Formula	Symmetry	Functional	Energy of formation [eV per atom]
MgHgS2	Pmmn	r²SCAN	-0.81